Calculated properties

MgPd3H (space group Pm-3m) by DFT-r2SCAN → ρ 9.01 g/cm3, atomization energy per atom 3.72 eV/atom, electronic density of states at the Fermi level N(EF) 0.65 per eV per atom
KHgBi (space group No. 129) by r²SCAN+rVV10 → formation energy from the elements -0.3 eV/atom
Nd2UO6 (space group P-3m1) by r²SCAN, of the electrons alone, at long wavelengths → refractive index 2.339, n_max − n_min 0.175
TiReSi (space group P-62m) by DFT-PBEsol → λ⟨ω²⟩ 199 meV², Allen–Dynes logarithmic average frequency 25.9 meV
MoN2H2 (space group R3m) by vdW-DF3-opt2 → calculated Eg (direct) 2.06 eV
Cs4CdP2 (space group C2/m) by r²SCAN+rVV10 → formation energy from the elements -0.4 eV/atom
K2AgAsCl6 (space group No. 225) by DFT-HSE06 → calculated E_gap 2.1 eV
dicobalt phosphide (Co2P) (space group No. 225) by DFT-r2SCAN → formation energy from the elements -0.5 eV/atom [lab value: Co2P (Pnma): formation enthalpy = -46.9 kcal/mol (298 K)]
Zr2SiAsTe2 (space group No. 115) by DFT-PBEsol → ρ(300 K) for 8 nm × 8 nm wire 30.2 μΩ·cm
Ca3PbSe4 (space group No. 139) by r²SCAN+rVV10 (remark: or more) → maximum eigenvalue of the hole effective-mass tensor 50 mₑ
MgPtSn (space group P42/mmc) by r²SCAN, from the optical spectrum → Drude plasma frequency 5.47 eV
TbPo (space group No. 187) by DFT-r2SCAN (remark: 4f moments left out) → site magnetic moment (max.) 0.32 μB, saturation magnetisation μ_0M_s 0.15 T, absolute value of the spin polarization at EF 17 %, E(lowest non-FM order) − E(FM) 9.1 meV per magnetic atom
YNi4B (space group No. 191) by r²SCAN+rVV10 → total solar absorptance of a smooth, flat surface 37 %, localized surface plasmon resonance quality factor −ε1/ε2 at 633 nm 0.24, R at 633 nm 63 %
holmium oxychloride (HoOCl) (space group No. 129) by DFT-r2SCAN → ε∞ 4.04
GaI3Cl6 (space group No. 148) by rev-vdW-DF2 → formation energy from the elements -0.6 eV/atom
titanium phosphide (TiP) (space group No. 194) by DFT-PBEsol → ρ(300 K) 28 μΩ·cm
SbF3 (space group P63) by DFT-HSE06 → calculated Eg (direct) 6.33 eV
lithium azide (LiN3) (space group No. 166) by DFT-r2SCAN → ρ 1.70 g/cm3, ΔE vs. competing phases 46 meV per atom, atomization energy per atom 4.11 eV/atom, electronic density of states at the Fermi level N(EF) 0.29 per eV per atom [lab value: LiN3 (monoclinic, C2/m): density = 1.83 g/cm³]
Na5AgTe3 (space group I-4m2) by r²SCAN+rVV10 → average volume per atom 30 Å³/atom
RhHg2 (space group Fm-3m) by DFT-r2SCAN → ρ 13.10 g/cm3, ΔE vs. competing phases 244 meV per atom, atomization energy per atom 1.94 eV/atom, electronic density of states at the Fermi level N(EF) 0.45 per eV per atom
PbSn(CN2)2 (space group No. 26) by DFT-HSE06 → calculated Eg (direct) 2.47 eV
YTaC2 (space group R-3m) by isotropic Eliashberg theory in PBEsol → superconducting transition temperature from isotropic Eliashberg theory 0.0 K
LiRhH2 (space group P4/mmm) by DFT-r2SCAN → ρ 5.62 g/cm3, ΔE vs. competing phases 77 meV per atom, atomization energy per atom 3.24 eV/atom, electronic density of states at the Fermi level N(EF) 0.22 per eV per atom
CdBr2F8 (space group No. 124) by DFT-r2SCAN → ε_elec from r2SCAN 2.66
LaY2B6C3 (space group No. 166) by linear response in r²SCAN → electron-phonon coupling strength 0.46
VBe4C3 (space group No. 166) by DFT-r2SCAN (remark: the magnetic order is undecided) → site magnetic moment (max.) 0.19 μB, saturation magnetisation μ_0M_s 0.00 T, absolute value of the spin polarization at EF 0.0 %, E(lowest non-FM order) − E(FM) -2 meV per magnetic atom
MgIn2SnP4 (space group No. 111) by r²SCAN+rVV10 → ρ 4.11 g/cm3, ΔE vs. competing phases 10 meV per atom, atomization energy per atom 3.46 eV/atom
calcium imide (CaNH) (space group No. 160) by r²SCAN+rVV10 → ρ 2.74 g/cm3, ΔE vs. competing phases 35 meV per atom, atomization energy per atom 4.06 eV/atom
TeSe (space group No. 154) by r²SCAN+D4 → εs 19
KGe5As5P2 (space group No. 26) by r²SCAN+rVV10 → formation energy from the elements -0.1 eV/atom
YRu2B2 (space group Fddd) by DFT-r2SCAN → total magnetic moment per atom 0.0 μ_B/atom
Sr2LaH7 (space group No. 71) by r²SCAN+rVV10 → maximum eigenvalue of the hole effective-mass tensor 0.56 mₑ, VB1–VB2 splitting at the VBM 1.54 eV, minimum CB to CB+1 separation ΔE_min around the CBM 1.58 eV, closest approach in energy of the top valence band to the next lower band around the VBM 1.10 eV